Simulation summary

[r²SCAN molecular dynamics] Si(100)-(2×1), with one Br on each dimer atom, one impact of a neutral 25 eV Ar atom, incident along the normal, aimed at a point 0.1 Å from the middle of the widest gap between the top atoms, on a line that passes 1.90 Å from Si 1.2 Å below the top and 0.15 Å from Si 2.5 Å below the top, slab at 0 K, depths below the host's highest atom, negative above it (remark: one trajectory, not a mean): distance from the projectile to the nearest atom at 568 fs = 2.82 Å
[r²SCAN molecular dynamics] amorphous SiO2 with 4.1 Si-CH3 per nm², one impact of a neutral 25 eV Ar atom, incident along the normal, aimed at a point 0.1 Å from the middle of the widest gap between the top atoms, on a line that passes 1.83 Å from O 1.7 Å below the top and 1.53 Å from O 2.5 Å below the top, slab at 0 K, depths below the host's highest atom, negative above it (remark: one trajectory, not a mean; a learned potential made the glass): distance from the projectile to the nearest atom at 38.8 fs = 1.92 Å, distance from the projectile to the nearest atom at 44.8 fs = 1.76 Å, distance from the projectile to the nearest atom at 127.3 fs = 2.41 Å, distance from the projectile to the nearest atom at 286.3 fs = 2.60 Å, distance from the projectile to the nearest atom at 467.8 fs = 2.83 Å, distance from the projectile to the nearest atom at 637.3 fs = 2.99 Å